Computed values

rev-vdW-DF2 on r2SCAN+rVV10 geometries gives one HF molecule in porous organosilicate glass (SiCOH) with a CH3:Si ratio of 2:3 (Si27C18O45H54 model) (lowest-energy site in one cell, centered 2.62 Å from the nearest atom of the pristine glass, shortest contact H–O 1.66 Å) (remark: not checked against measurements; the glass is a bond-switching model) an E(host + dissolved gas) − E(host) − E(free gas) of -0.48 eV.

r2SCAN meta-GGA predicts that a substitutional silicon impurity at the niobium site in Nb2N (P-31m) (rich limits from the elemental reference phases or the onset of spontaneous vacancy formation, neglecting secondary compound phases) (remark: not checked against measurements) has a solution energy of Si under Nb-rich conditions, relative to bulk Si of 2.81 eV and a solution energy of Si under N-rich conditions, relative to bulk Si of 1.23 eV.

r2SCAN meta-GGA predicts that Mo_i in amorphous WSi2 (geometry-optimized from the largest cavities, site average) (remark: not checked against measurements; a learned potential made the glass) has a solution energy with bulk molybdenum as the reference state of -0.33 eV.

r2SCAN+rVV10 gives one triplet O2 molecule in a-C:H with a hydrogen content of 36 at.% (simulation cell C96H54) (lowest-energy site in one cell, centered 2.88 Å from the nearest atom of the pristine glass, shortest contact O–H 2.67 Å) (remark: not checked against measurements; the glass is a bond-switching model; the search can miss sites where the gas takes an electron or reacts; another electronic state may be lower) an E(host + dissolved gas) − E(host) − E(free gas) of -0.36 eV and a zero-point vibrational energy (ZPVE) correction to the solution energy of 0.00 eV.

r2SCAN on r2SCAN+rVV10 geometries predicts that one Ne atom in SiO2 (amorphous) (lowest-energy site in one cell, centered 3.02 Å from the nearest atom of the pristine glass, shortest contact Ne–O 3.04 Å) (remark: not checked against measurements; a learned potential made the glass) has an E(host + dissolved gas) − E(host) − E(free gas) of -0.07 eV.

PBEsol on r2SCAN geometries gives one additional Al atom in an sp²-bonded amorphous BN network (q = +3, EF = Eg/2 above the VBM, average of the lowest-energy sites of all cells) (remark: not checked against measurements; the glass is a bond-switching model; the glass settled further in some cells) a solution energy with bulk aluminum as the reference state of 0.40 eV and a solution energy relative to a free Al atom of -3.41 eV.

r2SCAN meta-GGA predicts that Ag_i in amorphous TiSi (geometry-optimized from the largest cavities, site average) (remark: not checked against measurements; a learned potential made the glass) has a solution energy with bulk silver as the reference state of 1.24 eV.

RPBE on r2SCAN geometries gives interstitial Ag in Zr (P63/mmc) (remark: not checked against measurements) an impurity formation energy of Ag with μ_Ag = E_bulk(Ag) of 2.47 eV.

RPBE on rescaled r2SCAN geometries predicts that C trapped at a vacancy of Zr in ZrN (Fm-3m) (C next to 1 N, host N displaced off the lattice sites, including the vacancy's formation, C taken from CH4 with release of H2, removed Zr referred to the pure element) (remark: not checked against measurements) has a solution energy without ZPE correction of 6.77 eV and a solution energy E_sol with r²SCAN ZPE of 6.27 eV.

PBEsol on r2SCAN geometries predicts that a substitutional tantalum impurity at the titanium site in Ti5Si3 (P6_3/mcm) (energetically preferred site among the inequivalent ones) (remark: not checked against measurements) has a defect formation energy of dissolved Ta, chemical potentials fixed by bulk Ta and bulk Ti of 0.30 eV.

r2SCAN meta-GGA gives O at a vacancy trap site in Os (P6_3/mmc) (O coordinated by 3 Os, vacancy formation energy included, O from H2O releasing H2) (remark: not checked against measurements) a solution energy without ZPE correction of 4.82 eV and a solution energy E_sol including zero-point energy of 4.61 eV.

optB86b-vdW on r2SCAN geometries gives a substitutional ruthenium impurity at the titanium site in AlTiN2 (I4_1/amd) (alloy with an ordered atomic arrangement) (remark: not checked against measurements) a defect formation energy of dissolved Ru, chemical potentials fixed by bulk Ru and bulk Ti of 4.17 eV.

PBEsol on r2SCAN geometries predicts that Mo_i in amorphous HfSiO4 (q = +1, EF = Eg/2 above the VBM, average of the lowest-energy sites of all cells) (remark: not checked against measurements; a learned potential made the glass) has a solution energy with bulk molybdenum as the reference state of 3.41 eV and a solution energy relative to a free Mo atom of -3.71 eV.

HSE06 on r2SCAN geometries predicts that a single Cu impurity in carbon-doped silicon oxide (SiCOH) with 25% CH2 bridging (net charge 0, mean of per-cell minimum-energy sites) (remark: not checked against measurements; the glass is a bond-switching model) has a solution energy relative to a free Cu atom of 0.10 eV.

PBEsol on r2SCAN geometries predicts that a substitutional manganese impurity at the cobalt site in CoSi2 (Fm-3m) (remark: not checked against measurements) has a defect formation energy of dissolved Mn, chemical potentials fixed by bulk Mn and bulk Co of 1.51 eV.

r2SCAN meta-GGA predicts that a substitutional copper impurity at the aluminum site in AlNi (Pm-3m) (rich limits from the elemental reference phases or the onset of spontaneous vacancy formation, neglecting secondary compound phases) (remark: not checked against measurements) has a solution energy of Cu under Ni-rich conditions, relative to bulk Cu of -0.12 eV and a solution energy of Cu under Al-rich conditions, relative to bulk Cu of 0.94 eV.

r2SCAN meta-GGA gives an extra Mo atom in organosilicate glass (SiCOH) with one methyl group to each Si (net charge 0, mean of per-cell minimum-energy sites) (remark: not checked against measurements; the glass is a bond-switching model) a solution energy with bulk molybdenum as the reference state of 4.63 eV and a solution energy relative to a free Mo atom of -0.98 eV.

r2SCAN on r2SCAN+rVV10 geometries gives one N2 molecule in SiO2 (amorphous, Si:OH = 6:1, model formula Si36O75H6) (lowest-energy site in one cell, centered 3.21 Å from the nearest atom of the pristine glass, shortest contact N–O 3.01 Å) (remark: not checked against measurements; the glass is a bond-switching model) an E(host + dissolved gas) − E(host) − E(free gas) of -0.08 eV.

r2SCAN meta-GGA predicts that an extra Cu atom in densified amorphous SiO2 (charge +2, Fermi level at mid-gap, mean over cells' lowest sites) (remark: not checked against measurements; the glass is a bond-switching model) has a solution energy with bulk copper as the reference state of 4.59 eV and a solution energy relative to a free Cu atom of 0.70 eV.

RPBE on rescaled r2SCAN geometries predicts that N trapped at a vacancy in Mo (Im-3m) (N next to 5 Mo, including the vacancy's formation, N taken from NH3 with release of H2) (remark: not checked against measurements) has a solution energy without ZPE correction of 2.70 eV and a solution energy E_sol with r²SCAN ZPE of 2.29 eV.

r2SCAN meta-GGA predicts that P trapped at a vacancy of Ir in IrAl (Pm-3m) (P next to 8 Al and 6 Ir, including the vacancy's formation, P taken from P2 gas, removed Ir referred to the pure element) (remark: not checked against measurements; the real crystal is probably full of vacancies, unlike this ideal one) has a solution energy without ZPE correction of 2.78 eV and a solution energy E_sol including zero-point energy of 2.80 eV.

RPBE on rescaled r2SCAN geometries gives B at a vacancy trap on the Ru sublattice of RuSi (Pm-3m) (B next to 2 Si and 4 Ru, host Si displaced off the lattice sites, including the vacancy's formation, B taken from α-rhombohedral B, removed Ru referred to the pure element) (remark: not checked against measurements) a solution energy without ZPE correction of 3.73 eV.

PBE0-D3(BJ) on r2SCAN+rVV10 geometries predicts that one N2 molecule in Si2N2O (amorphous) (lowest-energy site in one cell, centered 2.48 Å from the nearest atom of the pristine glass, shortest contact N–O 2.48 Å) (remark: not checked against measurements; a learned potential made the glass; for the intact gas, which may also react with the glass) has an E(host + dissolved gas) − E(host) − E(free gas) of 0.58 eV.

r2SCAN meta-GGA gives an extra B atom in amorphous WN (relaxed from the largest voids, mean over sites) (remark: not checked against measurements; a learned potential made the glass; the glass settled further at some sites) a solution energy with bulk boron as the reference state of 0.08 eV.

DD-PBE0 on r2SCAN geometries predicts that interstitial Al in a-SiOₓ with stoichiometry parameter x = 1.75 (q = +3, EF = Eg/2 above the VBM, average of the lowest-energy sites of all cells) (remark: not checked against measurements; the glass is a bond-switching model) has a solution energy relative to a free Al atom of 2.11 eV.

r2SCAN meta-GGA gives Sn on Si's site in NiSi (Pnma) (remark: not checked against measurements) a defect formation energy of dissolved Sn, chemical potentials fixed by bulk Sn and bulk Si of 1.29 eV.

r2SCAN meta-GGA predicts that Li on Ta's site in TaC (Fm-3m) (rich limits set by the pure elements or spontaneous vacancies, ignoring other compounds) (remark: not checked against measurements; may not be converged with the cell's size) has a solution energy of Li under Ta-rich conditions, relative to bulk Li of 0.43 eV and a solution energy of Li under C-rich conditions, relative to bulk Li of -0.20 eV.

PBEsol on rescaled r2SCAN geometries gives an interstitial oxygen atom in TiSi2 (Fddd) (O at its most stable position, relative to O2 gas) (remark: not checked against measurements) a solution energy without ZPE correction of -1.04 eV and a solution energy E_sol with r²SCAN ZPE of -1.00 eV.

r2SCAN+rVV10 on r2SCAN geometries gives interstitial In in a-SiOₓ with stoichiometry parameter x = 1.5 (net charge 0, mean of per-cell minimum-energy sites) (remark: not checked against measurements; the glass is a bond-switching model) a solution energy with bulk indium as the reference state of 1.49 eV and a solution energy relative to a free In atom of -1.15 eV.

PBEsol on r2SCAN geometries gives a substitutional lithium impurity at the ruthenium site in AlRu (Pm-3m) (rich limits from the elemental reference phases or the onset of spontaneous vacancy formation, neglecting secondary compound phases) (remark: not checked against measurements) a solution energy of Li under Ru-rich conditions, relative to bulk Li of 0.56 eV and a solution energy of Li under Al-rich conditions, relative to bulk Li of -0.69 eV.

r2SCAN meta-GGA gives a substitutional germanium impurity at the titanium site in Ti2N (P4_2/mnm) (remark: not checked against measurements) a defect formation energy of dissolved Ge, chemical potentials fixed by bulk Ge and bulk Ti of 3.83 eV.

PBEsol on r2SCAN geometries gives Ta_i in amorphous Ti37Al27C36 (geometry-optimized from the largest cavities, site average) (remark: not checked against measurements; a learned potential made the glass) a solution energy with bulk tantalum as the reference state of -0.14 eV.